First-principles data

r²SCAN gives trigonal Ni1 Rh2 Zn3 (#164) a permittivity at 633 nm (ε1) of -3.7 and a permittivity at 633 nm (ε2) of 20.
r²SCAN predicts that MgCoRh2 (P4/mmm) has a permittivity at 633 nm (ε1) of -6.2 and a permittivity at 633 nm (ε2) of 29.
r²SCAN predicts that YNiCu11 (C2/m) has a permittivity at 633 nm (ε1) of -11 and a permittivity at 633 nm (ε2) of 16.
r²SCAN gives tetragonal As1 La1 Ni2 Sb1 (#129) a permittivity at 633 nm (ε1) of 2.7 and a permittivity at 633 nm (ε2) of 16.
r²SCAN predicts that tetragonal Ba1 Ga1 Mg2 Rh1 (#123) has a permittivity at 633 nm (ε1) of 10 and a permittivity at 633 nm (ε2) of 11.
r²SCAN predicts that triclinic Al4 Ga5 Zn2 (#2) has a permittivity at 633 nm (ε1) of -59 and a permittivity at 633 nm (ε2) of 22.
r²SCAN predicts that tetragonal Ge1 Ir2 La5 (#140) has a permittivity at 633 nm (ε1) of 0.78 and a permittivity at 633 nm (ε2) of 20.
r²SCAN predicts that fcc scandium has a permittivity at 633 nm (ε1) of -1.4 and a permittivity at 633 nm (ε2) of 11.
r²SCAN gives orthorhombic Au2 Mg1 Zn5 (#71) a permittivity at 633 nm (ε1) of -22 and a permittivity at 633 nm (ε2) of 21.
r²SCAN gives orthorhombic As1 Ca1 Ir1 (#63) a permittivity at 633 nm (ε1) of -5.6 and a permittivity at 633 nm (ε2) of 21.
r²SCAN predicts that tetragonal Al2 Ga1 Zn1 (#123) has a permittivity at 633 nm (ε1) of -58 and a permittivity at 633 nm (ε2) of 33.
r²SCAN predicts that SrCaSnN (Cmcm) has a permittivity at 633 nm (ε1) of 7.9 and a permittivity at 633 nm (ε2) of 7.7.
r²SCAN predicts that rhombohedral Au3 Ti2 Zn3 (#160) has a permittivity at 633 nm (ε1) of 1.5 and a permittivity at 633 nm (ε2) of 12.
r²SCAN predicts that HfAuGe2 (P4/nmm) has a permittivity at 633 nm (ε1) of -4.4 and a permittivity at 633 nm (ε2) of 24.
r²SCAN predicts that monoclinic Al1 Pd2 Sc2 (#15) has a permittivity at 633 nm (ε1) of -6.1 and a permittivity at 633 nm (ε2) of 13.
r²SCAN gives hexagonal Ga3 Ir1 Pd2 Zn3 (#189) a permittivity at 633 nm (ε1) of -5.4 and a permittivity at 633 nm (ε2) of 19.
r2SCAN+rVV10 predicts that trigonal Pd2 Sn1 Te3 (#164) has a permittivity at 633 nm (ε1) of -14 and a permittivity at 633 nm (ε2) of 23.
r²SCAN predicts that Pd8ZnIn2 (C2/m) has a permittivity at 633 nm (ε1) of -7.4 and a permittivity at 633 nm (ε2) of 18.
r²SCAN predicts that hexagonal Ge3 La5 Ni1 (#193) has a permittivity at 633 nm (ε1) of 3.9 and a permittivity at 633 nm (ε2) of 18.
r²SCAN gives orthorhombic Ca3 Ga9 Ni2 (#71) a permittivity at 633 nm (ε1) of -3.3 and a permittivity at 633 nm (ε2) of 22.
r2SCAN+rVV10 gives 1T-tantalum carbosulfide a permittivity at 633 nm (ε1) of 6.3 and a permittivity at 633 nm (ε2) of 2.5.
r²SCAN gives Zr3CSb (Cmcm) a permittivity at 633 nm (ε1) of 1.4 and a permittivity at 633 nm (ε2) of 16.
r²SCAN predicts that BaLa2Cu6 (P6/mmm) has a permittivity at 633 nm (ε1) of -8.5 and a permittivity at 633 nm (ε2) of 9.1.
r²SCAN predicts that rhombohedral Cs2 O12 Pa1 W3 (#166) has a permittivity at 633 nm (ε1) of 4.3 and a permittivity at 633 nm (ε2) of 0.12.
r²SCAN gives orthorhombic In1 N1 Y2 (#63) a permittivity at 633 nm (ε1) of 5.6 and a permittivity at 633 nm (ε2) of 13.
r²SCAN predicts that tetragonal Ir2 Mg1 Si1 Sr1 (#129) has a permittivity at 633 nm (ε1) of 5.1 and a permittivity at 633 nm (ε2) of 20.
r2SCAN+rVV10 gives rhombohedral Am1 K1 Se2 (#166) a permittivity at 633 nm (ε1) of 6.7 and a permittivity at 633 nm (ε2) of 2.1.
r²SCAN gives orthorhombic Cu2 Ni1 Zn2 (#65) a permittivity at 633 nm (ε1) of -11 and a permittivity at 633 nm (ε2) of 13.
r2SCAN+U gives cubic lanthanum manganite a permittivity at 633 nm (ε1) of 0.67 and a permittivity at 633 nm (ε2) of 3.2.
r²SCAN gives trigonal C1 Hf1 In1 Ti1 (#164) a permittivity at 633 nm (ε1) of 5.6 and a permittivity at 633 nm (ε2) of 20.
r²SCAN gives tetragonal Ce1 Ni2 Si2 (#139) a permittivity at 633 nm (ε1) of -3.9 and a permittivity at 633 nm (ε2) of 12.
r²SCAN gives tetragonal Ca1 Pt2 Zn9 (#141) a permittivity at 633 nm (ε1) of -13 and a permittivity at 633 nm (ε2) of 19.